(111)-oriented In2 Mg6 N1 surface in Fm-3m, d$_{slab}$ = 20.4 Å
functional: DFT-LDA
average DOS within approximately ±0.2 eV of the Fermi level: 0.391 states/eV per atom

C1 Sb2 Ti4 in I4/mmm
functional: GGA-PBEsol
average DOS within approximately ±0.2 eV of the Fermi level: 0.936 states/eV per atom
G$_{VRH}$: 41.99 GPa
Hill-averaged Young's modulus: 113.1 GPa
elastic constant C$_{11}$: 213.4 GPa
elastic constant C$_{12}$: 108.6 GPa
elastic constant C$_{13}$: 46.14 GPa

Au3 La1 Sr1 in Cmcm
functional: WC
average DOS within approximately ±0.2 eV of the Fermi level: 0.535 states/eV per atom

rocksalt CeO
functional: DFT-LDA
average DOS within approximately ±0.2 eV of the Fermi level: 1.893 states/eV per atom
average Fermi velocity: 1.442 10⁵ m/s

(001)-oriented Ir4 Ni1 Ru4 surface in I4/mmm, d$_{slab}$ = 7.5 Å
functional: GGA-PBEsol
average DOS within approximately ±0.2 eV of the Fermi level: 1.222 states/eV per atom

(101)-oriented Ga1 Mg4 Sn5 surface in P4/mmm, d$_{slab}$ = 9.9 Å
functional: r2SCAN+rVV10
remark: doubtful
average DOS within approximately ±0.2 eV of the Fermi level: 0.430 states/eV per atom

(11-20)-oriented In1 Sn1 surface in P-6m2, d$_{slab}$ = 14.6 Å
functional: r2SCAN meta-GGA
average DOS within approximately ±0.2 eV of the Fermi level: 0.507 states/eV per atom

NbMoSe4 in C2/m, sheet, 1 layer
functional: r2SCAN+D3(BJ)
average DOS within approximately ±0.2 eV of the Fermi level: 0.549 states/eV per atom

(001)-oriented Ca3 Ga1 In1 surface in Cmcm, d$_{slab}$ = 7.9 Å
functional: HLE17
remark: doubtful
average DOS within approximately ±0.2 eV of the Fermi level: 0.836 states/eV per atom

(110)-oriented Al3 Ru2 surface in I4/mmm, d$_{slab}$ = 6.5 Å
functional: r2SCAN+rVV10
average DOS within approximately ±0.2 eV of the Fermi level: 0.490 states/eV per atom

C1 Sb2 Ta2 in R-3m, two-dimensional structure, 1 layer thick
functional: optB88-vdW
average DOS within approximately ±0.2 eV of the Fermi level: 0.434 states/eV per atom

Mo2 Nb1 S10 Ta2 in Cm, two-dimensional structure, 1 layer thick
functional: r2SCAN meta-GGA
average DOS within approximately ±0.2 eV of the Fermi level: 0.369 states/eV per atom

FeB4 in Pnnm, (010) surface, 5.3 Å film
functional: GGA-PBEsol
average DOS within approximately ±0.2 eV of the Fermi level: 0.443 states/eV per atom
spin polarization around the Fermi energy: -27.59 %
maximum spin magnetic moment on a single atom: 0.506 Bohr magnetons

RhSn2, (101) film, about 11 Å thick, with Ge for the outermost Sn
functional: HSEsol
average DOS within approximately ±0.2 eV of the Fermi level: 0.406 states/eV per atom

(010)-oriented La6 N1 S2 Se3 surface in C2/m, d$_{slab}$ = 18.4 Å
functional: HSE06 hybrid DFT
average DOS within approximately ±0.2 eV of the Fermi level: 0.376 states/eV per atom

(001)-oriented ordered Zr$_{0.5}$Ti$_{0.5}$Sb surface in P2$_{1}$, d$_{slab}$ = 11.0 Å
functional: MS-PBEl
average DOS within approximately ±0.2 eV of the Fermi level: 0.577 states/eV per atom